Computed values

crystal  space group  case  method  computed VBM–CBM gap [eV]
Pb3ZrTiRuO9  Amm2  +2.4% biaxial strain in the (100) plane, other dimensions held  PBEsol+DMFT  0.00
Ti3V2N4  C2/m  at 16 GPa  HISS  0.00
GeO3Ti  #99  -  DFT (PBEsol)  1.50
Sr2RuFeS6  C2/m  -  HSE12  0.00